First-principles data

[PBE+D3] mercury indium selenide [I-4]: enthalpy of formation = -0.43 eV/atom
[revPBE+D3] Pb3Bi2S6 [Cmcm]: K0 = 55 GPa